Computed values

Task: estimate the DFT-PBEsol result for a (110) surface slab of Fe2CuAl3 (approximately 8 Å thick, with Ag on the outermost Cu sites).
Answer: density of states within about 0.2 eV of the Fermi level 0.750 states/eV per atom, spin polarisation near the Fermi level -34.22 % and largest spin moment on one atom 1.835 μB

Q: What does hybrid DFT (HSE06) give for an atomically thin sheet of Ag2MoBr6 [R-3, rhombohedral] (2-layer stack)?
A: The ionization potential is 6.92 eV.

Q: What does DFT (r2SCAN) give for a Cr dopant on an Al site in gamma titanium monoaluminide (1 out of 16)?
A: The density of states within about 0.4 eV of the Fermi level is 0.821 states/eV per atom.

Q: What does DFT (LDA) give for Zn substituting for As in Cu3AsS4 [Pmn21] (1 in 4) (remark: doubtful: it includes the strain energy of another functional's geometry)?
A: The substitution energy is -0.95 eV.

Task: estimate the DFT (r2SCAN) result for a W dopant on an Al site (site 1 of 4) in kyanite (Al2SiO5) (1 out of 8).
Answer: substitution energy 6.73 eV

Task: estimate the vdW-DF2 result for a N dopant on a C site (site 2 of 3) in NbSi4C5 [I-4m2, tetragonal] (1 out of 25) (remark: doubtful: it includes the strain energy of another functional's geometry).
Answer: substitution energy -0.38 eV

Task: estimate the PET-OMat-S+D3(BJ) (machine-learned potential) result for SrYCuSeTe2 [Cmcm].
Answer: bulk modulus 50 GPa

Task: estimate the DFT-PBEsol result for Mo substituting for Al (6-fold site) in δ-Al3Ni2 [P-3m1] (1 in 18).
Answer: density of states within about 0.4 eV of the Fermi level 0.381 states/eV per atom